Calculated properties

Within transition-state theory on optB88-vdW//r²SCAN+rVV10, the reaction O-H* + Ru(EtCp)(dmpd) → O-Ru(EtCp)* + Hdmpd (Ru(EtCp)(dmpd) = (2,4-dimethylpentadienyl)(ethylcyclopentadienyl)ruthenium) at a full inhibitor layer of butylphosphonic acid (bound by BuPO3H2 + OH* → PC4H10O3* + H2O; 3.4 per nm²) on non-crystalline SiO2 with 4.1 surface OH groups per square nanometer (10 Pa gas pressure, 1.45 nm² cell) (remark: not checked against measurements; from a constrained structure, not a true saddle; one patch of a glass that a learned potential made; the slab has a lower form; with estimated vibrations) is found to have a log10[k(250 °C)/s⁻¹] for the adsorbed precursor state reacting of -18.5.
The reaction Mo(MeCp)(CO)2(NO) → Mo(MeCp)(CO)(NO)* + CO (Mo(MeCp)(CO)2(NO) = dicarbonyl(methylcyclopentadienyl)(nitrosyl)molybdenum) at a full inhibitor layer of acetylacetone (enol) (bound by Hacac + NH2* → C5H7O2* + NH3; 3.4 per nm²) on amorphous Si3N4 surface with 4.3 NH2 nm⁻² and 4.3 NH nm⁻² (10 Pa gas pressure, 1.16 nm² cell) was studied in transition-state theory on optB88-vdW//r²SCAN+rVV10 (remark: not checked against measurements; from a constrained structure, not a true saddle; its edge-sharing tetrahedra may be unusually reactive; one patch of a glass that a learned potential made; the slab has a lower form; with estimated vibrations), where its log10[k(250 °C)/s⁻¹] for the adsorbed precursor state reacting equals -33.1.
Within transition-state theory on rev-vdW-DF2//r²SCAN+rVV10, the reaction C3H9Si* + H2 → C3H10Si + H* at a full inhibitor layer of (dimethylamino)trimethylsilane (bound by SiMe3(NMe2) + H* → SiC3H9* + C2H7N; 2.7 per nm²) on non-crystalline Al2O3 with 7.2 surface OH groups per square nanometer (10 Pa gas pressure, 1.11 nm² cell) (remark: r2SCAN+rVV10 missed its lab check on layers' densities and losses; one patch of a glass that a learned potential made; the slab has a lower form; with estimated vibrations) is found to have a log10[k(250 °C)/s⁻¹] for the adsorbed precursor state reacting of -13.0.
Within transition-state theory on optB88-vdW//r²SCAN+rVV10, the reaction Hf(NMe2)4 → HfC8H24N4(H)* (in which the surface's O-H bond parts, with what it took from the surface in brackets; Hf(NMe2)4 = tetrakis(dimethylamido)hafnium) at a full inhibitor layer of ethanol (bound by EtOH + OH* → C2H5O* + H2O; 5.9 per nm²), less one molecule per cell, on non-crystalline HfO2 with 6.7 surface OH groups per square nanometer (10 Pa gas pressure, 1.19 nm² cell) (remark: not checked against measurements; one patch of a glass that a learned potential made; with estimated vibrations) is found to have a log10[k(250 °C)/s⁻¹] for the adsorbed precursor state reacting of 3.2.